When Br on Te's site in trigonal Te (P3121) is calculated with r²SCAN+rVV10, the net atomic charge of Br from Bader analysis, defect charge state +1 is -0.47 e, the net atomic charge of Br from Bader analysis, defect charge state 0 is -0.47 e and the net atomic charge of Br from Bader analysis, defect charge state -1 is -0.48 e.
When Br(Se) in α-germanium selenide (Pnma) is calculated with r²SCAN+rVV10, the net atomic charge of Br from Bader analysis, defect charge state +1 is -0.51 e and the net atomic charge of Br from Bader analysis, defect charge state -1 is -0.56 e.